First-principles data

| Crystal | Space group | System | Method | Remark | Result |
|---|---|---|---|---|---|
| ordered Ga0.6Al0.4P | R3m | (11-20) slab, 7.8-Å-thick slab | WC | doubtful: it includes the strain energy of another functional's geometry | γ_surf 0.94 J m⁻² |
| WVS4 | P-6m2 | neutral missing tungsten atom (Va(W)), 24-atom supercell | r²SCAN | - | density of states within about 0.4 eV of the Fermi energy 0.392 states/eV per atom; spin polarization around the Fermi energy -8.83 %; cell spin magnetic moment 4.871 μ_B; largest local magnetic moment (spin contribution) 0.860 μ_B |
| PbSnSeTe | R3m | (11-20) slab, 8.7-Å-thick slab | revPBE | - | IP 4.44 eV |
| GaP3O9 | Cc | - | DFT-LDA | doubtful | hole effective mass (harmonic mean over directions) 4.529 m_0 |